DFT results

At the rev-vdW-DF2 level, Ta(NH3)F5* → TaF5* + NH3* on the N-terminated ε-TaN(10-11) surface (remark: this method missed its lab check; the barrier may be far too high, as the path may not begin at the reactant's lowest pose) shows an activation barrier from the adsorbed reactant of 1.33 eV.
According to rev-vdW-DF2, the reaction C2H4* → 2 CH2* on Rh(211) (remark: this method missed its lab check) has an activation barrier from the adsorbed reactant of 1.12 eV and an energy of the transition state relative to the gas-phase reactant of -0.51 eV.
According to r2SCAN+rVV10//rev-vdW-DF2, *HCO → *CO + *H over Mo(321) (remark: the same calculation in rev-vdW-DF2 missed its lab check) has an activation barrier from the adsorbed reactant of 0.59 eV.
According to r2SCAN+rVV10//rev-vdW-DF2, AlH2(N(CH3)3)* → AlH(N(CH3)3)* + H* on Al/Rh-terminated RhAl(110) (remark: the same calculation in rev-vdW-DF2 missed its lab check) has an activation barrier from the adsorbed reactant of 0.08 eV.
At the optB88-vdW//rev-vdW-DF2 level, Ru(C2H5)(CO)2* dissociation into Ru(C2H5)(CO)* and CO* on Ru(0001) (remark: the same calculation in rev-vdW-DF2 missed its lab check) shows an activation barrier from the adsorbed reactant of 0.22 eV.
According to RPBE//rev-vdW-DF2, the surface reaction CH3CHC_ads → CH2CHC_ads + H_ads on NiSi(010) terminated by both Ni and Si atoms (axis convention b < a < c) has an activation barrier from the adsorbed reactant of 1.05 eV.
According to r2SCAN+rVV10//rev-vdW-DF2, the reaction Ni(dmap)2* → Ni(CH3N(CH3)CH2C(CH3)O)(dmap)* + H* on Al/Ni-terminated NiAl(110) (dmap: 1-dimethylamino-2-propoxide) (remark: the same calculation in rev-vdW-DF2 missed its lab check) has an activation barrier from the adsorbed reactant of 1.27 eV and an energy of the transition state relative to the gas-phase reactant of -1.22 eV.
At the optB88-vdW//rev-vdW-DF2 level, the reaction Mo(PF3)5* → Mo(PF3)4* + PF3* on Si-terminated Mo3Si(110) (remark: the same calculation in rev-vdW-DF2 missed its lab check; a ligand is bound by another atom than usual) shows an activation barrier from the adsorbed reactant of 0.01 eV.
At the RPBE//rev-vdW-DF2 level, the reaction Mo(N(CH3)2)N* → MoN* + N(CH3)2* on Mo/N-terminated β-Mo2N(001) shows an activation barrier from the adsorbed reactant of 1.42 eV.
At the RPBE//rev-vdW-DF2 level, CHCHO* dissociation into HCO* and CH* on Ir(211) shows an activation barrier from the adsorbed reactant of 1.03 eV.
At the RPBE//rev-vdW-DF2 level, the dissociation of adsorbed CHCCH into adsorbed CHC and CH on the Si-terminated TaSi2(10-12) surface (remark: the surface itself rearranges) shows an activation barrier from the adsorbed reactant of 1.22 eV.
At the RPBE//rev-vdW-DF2 level, SiH2F_ads → SiHF_ads + H_ads on silicon-terminated tetragonal MoSi2(112) (remark: the path may rise further; only an estimate, as no saddle converged) shows an activation barrier from the adsorbed reactant of 0.72 eV.